monoclinic HfSi<sub>2</sub>GeO<sub>8</sub> in P2/m / DFT (PBE) / mean distance from the Si site to its 6 nearest neighbours: 1.833 Å